* HfMoSi (space group Pnma), (001) surface, ending in Hf over Si: DFT-r2SCAN E_vac − E_F 4.30 eV
* RuNi₃La₂ (space group #166), (0001) facet, Ru termination above La and, on the other side, La termination above 3 Ni: DFT-r2SCAN mean surface excess energy per unit area 1.47 J m⁻², azimuthally averaged mean surface stress (tensile > 0) 3.8 N/m
* 2H-WSe₂ (space group #194), vacancy–Cl defect pair (V_W–Cl_Se): DFT-HSE06 (0/−1) defect level above the top of the valence band 0.51 eV, (0/−1) defect level below the bottom of the conduction band 0.93 eV, (−1/−2) defect level above the top of the valence band 1.02 eV, (−1/−2) defect level below the bottom of the conduction band 0.43 eV
* InZnAgTe₃ (space group #8), F on the Te site (F_Te), position 2a, x/a = 0.49, y/b = 0, z/c = 0.25: r²SCAN+rVV10 with HSE06 band edges (+1/−1) defect level above the top of the valence band 0.52 eV, (+1/−1) defect level below the bottom of the conduction band 0.50 eV
* Ni2FeGa (space group Fm-3m), (100) surface, ending in half a plane of FeGa over 2 Ni: DFT-r2SCAN surface formation energy 2.28 J m⁻²
* MoN2 (space group P63/mmc), N vacancy: r²SCAN with HSE06 band edges 300 K emission peak width (FWHM) for capture of a CBM electron by the 0 charge state 0.18 eV
* SnSr₂ (space group #62), (101) facet, Sr termination above Sn: DFT-r2SCAN E_vac − E_F 2.91 eV
* HfO2 (space group Pca21), Sc on Hf's site next to Ta on Hf's site: PBE0 (remark: some electrons of Sc_Hf–Ta_Hf(-5) may be the host's own; Sc_Hf–Ta_Hf(-5) may not be converged; some electrons of Sc_Hf–Ta_Hf(-6) may be the host's own; Sc_Hf–Ta_Hf(-6) may not be converged) (−5/−6) defect level above the top of the valence band 6.28 eV